First-principles data

GGA-PBE gives TiC2O6 (C222) (remark: doubtful: the cell and its end members may not have kept one structure) an energy of mixing from TiO2 and CO2 in the P6222 structure of -112.2 meV/atom.
GGA-PBE predicts that Ti2CO6 (C222) (remark: doubtful: the cell and its end members may not have kept one structure) has an energy of mixing from TiO2 and CO2 in the P6222 structure of -110.3 meV/atom.